Calculated properties

At the r2SCAN with half a core hole level, an O atom (neighbours Ga at 1.97 Å (which has 4 O), Ga at 1.99 Å (4 O), Zn at 2.11 Å (4 O), In at 2.30 Å (6 O); 2.21 Å from the defect) at an O vacancy (charge +2; the missing O was bonded to 1 In, 1 Ga and 1 Zn; nearest metals Ga at 2.1 Å, Zn at 2.1 Å, In at 2.3 Å, In at 3.7 Å and In at 3.8 Å) in amorphous InGaZnO_x (In/Ga/Zn molar ratio 2/1/1) (spectrum broadened by 1 eV, photon energies calibrated using the experimental ZnO peak) (remark: such values missed their lab check; a learned potential made the glass) shows an onset of the O K-edge absorption (where the cross-section reaches 0.25 Mb) of 531.98 eV, a centroid of the O K-edge absorption (over 528 to 548 eV) of 538.66 eV, a peak energy of the O K-edge absorption (1st of 3 peaks) of 534.5 eV, a peak energy of the O K-edge absorption (2nd of 3 peaks) of 538.1 eV and a peak energy of the O K-edge absorption (3rd of 3 peaks) of 543.4 eV.

According to LAK with a full core hole on r2SCAN geometries, an O atom (neighbours Zn at 1.95 Å (which has 4 O), Zn at 2.04 Å (5 O), Zn at 2.05 Å (4 O), Zn at 2.11 Å (4 O); 1.92 Å from the defect) at an O vacancy (charge +2; the missing O was bonded to 4 Zn; nearest metals Zn at 1.9 Å, Zn at 2.0 Å, Zn at 2.1 Å, Zn at 2.5 Å and Zn at 2.9 Å) in amorphous In-Zn-O with In:Zn = 1:5 (spectrum broadened by 1 eV, photon energies calibrated using the experimental ZnO peak) (remark: such values missed their lab check; a learned potential made the glass) has an onset of the O K-edge absorption (where the cross-section reaches 0.25 Mb) of 532.00 eV, a centroid of the O K-edge absorption (over 528 to 548 eV) of 538.17 eV, a peak energy of the O K-edge absorption (1st of 2 peaks) of 534.6 eV and a peak energy of the O K-edge absorption (2nd of 2 peaks) of 543.1 eV.

At the r2SCAN with half a core hole level, an O atom (of a hydroxyl; neighbours Zn at 2.17 Å (which has 5 O), In at 2.19 Å (5 O), In at 2.34 Å (6 O); H at 0.969 Å; 0.97 Å from the defect) at interstitial H (charge +1; as a hydroxyl; nearest metals Zn at 2.5 Å, In at 2.6 Å, In at 2.6 Å, In at 3.0 Å and Zn at 3.2 Å) in amorphous In-Zn-O with In:Zn = 5:1 (spectrum broadened by 1 eV, photon energies calibrated using the experimental ZnO peak) (remark: such values missed their lab check; a learned potential made the glass) shows an onset of the O K-edge absorption (where the cross-section reaches 0.25 Mb) of 533.43 eV, a centroid of the O K-edge absorption (over 528 to 548 eV) of 539.44 eV, a peak energy of the O K-edge absorption (1st of 2 peaks) of 536.6 eV and a peak energy of the O K-edge absorption (2nd of 2 peaks) of 540.9 eV.

At the LAK with a full core hole on r2SCAN geometries level, an O atom (neighbours Zn at 1.82 Å (which has 3 O), Zn at 1.93 Å (4 O), Zn at 1.95 Å (5 O); 3.61 Å from the defect) at an O vacancy (charge +2; the missing O was bonded to 2 Ga and 2 Zn; nearest metals Zn at 2.1 Å, Ga at 2.5 Å, Ga at 2.6 Å, Ga at 2.6 Å and Zn at 2.7 Å) in amorphous Ga-Zn oxide (Ga:Zn = 1:2) (1 eV broadening, energy scale calibrated to ZnO's measured peak) (remark: such values missed their lab check; a learned potential made the glass) shows an onset of the O K-edge absorption (where the cross-section reaches 0.25 Mb) of 531.27 eV, a centroid of the O K-edge absorption (over 528 to 548 eV) of 538.59 eV, a peak energy of the O K-edge absorption (1st of 3 peaks) of 533.0 eV, a peak energy of the O K-edge absorption (2nd of 3 peaks) of 536.5 eV and a peak energy of the O K-edge absorption (3rd of 3 peaks) of 546.3 eV.